Computed values

Formula & Symmetry & Case & Method & Remark & Result \\
\hline
Rb$_{2}$CuTaSe$_{4}$ (010) surface & Fddd, No. 70 & 6.9 Å thick film & r²SCAN & - & ionization energy 4.44 eV \\
AlGa$_{2}$B$_{3}$N$_{6}$ & P31m, No. 157 & - & LAK & - & hole mass (harmonic mean over directions) 0.750 m_e; energy of mixing from AlBN2 and GaBN2 in the P3m1 structure -0.718 meV/atom \\
SrMg$_{2}$PtGe (100) surface & I4mm, No. 107 & 8.8 Å thick film & SG4 & - & work function 3.42 eV \\
In4GaPSb4 & Cm & - & GGA-PBEsol & - & bulk modulus 48 GPa \\
RhZn2Al6 & P-62m & (10-10) surface, 6.1 Å film & DFT-LDA & doubtful: it includes the strain energy of another functional's geometry & surface energy 1.30 J/m2 \\
IrCo$_{2}$Pt (11-20) surface & R-3m, No. 166 & 6.6 Å thick film & GGA-PBEsol & - & net moment 1.08 μB/atom \\
MgPd$_{2}$Au$_{5}$ & Pbam, No. 55 & neutral antisite Au on the Pd sublattice (Au$_\text{Pd}$), supercell of 32 atoms & GGA-PBEsol & - & density of states within about 0.4 eV of the Fermi level 0.275 states/eV per atom \\
Cd3Zn2S3Te2 & Cm & (010) surface, 4.2 Å film & AM05 & - & electron affinity 3.10 eV \\
LaFe2C2 & Fddd & (010) surface, 8.5 Å film & GGA-PBEsol & - & work function 3.41 eV \\
W$_{3}$SnS$_{4}$Se$_{4}$ & Pm, No. 6 & P-on-S substitution (P$_\text{S}$) (site 1 of 4), 1 out of 8 & r²SCAN & doubtful: it includes the strain energy of another functional's geometry & substitution energy 1.60 eV \\
Ti$_{4}$Cu$_{3}$Al & P4mm, No. 99 & neutral vacant Cu site (Va$_\text{Cu}$) (site 3 of 3), relative to the pure elements, supercell of 32 atoms & GGA-PBEsol & - & defect formation energy 1.22 eV \\
Ba$_{3}$Ti$_{2}$O$_{6}$ & I4/mmm, No. 139 & - & r²SCAN & - & lattice constant a 3.987 Å; lattice constant c 21.72 Å; density 5.807 g/cm³; mean distance to the nearest neighbour 2.192 Å; shortest distance between two atoms 1.926 Å \\
Ca3SnSe4 & Cmmm & neutral Ca interstitial, 32-atom cell, from the pure elements & r²SCAN & - & defect formation energy 1.04 eV \\
Y$_{3}$Ni$_{2}$AuIn$_{3}$ & P31m, No. 157 & - & r²SCAN & - & lattice constant a 7.601 Å; lattice constant c 3.793 Å \\
Ba2InO3Br & P4/nmm & (100) surface, 6.4 Å film & HSE & - & electron affinity 2.69 eV \\
ScTeI & Pmmn, No. 59 & free-standing 2D crystal, 1-layer & mTASK & - & computed smallest direct gap 1.866 eV \\